First-principles data

- Pd<sub>4</sub>Co<sub>2</sub>Fe<sub>2</sub>As<sub>3</sub>P (Fmm2), +2.4% shear deformation between [010] and [001]: hybrid DFT (HSE06) DOS within ~0.4 eV of E<sub>F</sub> 0.396 states/eV per atom, elastic strain energy 0.952 meV per atom, σ<sub>shear</sub> 0.937 GPa
- Co<sub>4</sub>W<sub>2</sub>Nb (I4mm): DFT-PBEsol DOS within ~0.2 eV of E<sub>F</sub> 1.263 states/eV per atom, DOS spin polarization near E<sub>F</sub> -26.21 %, largest atomic spin magnetic moment 1.353 μ_B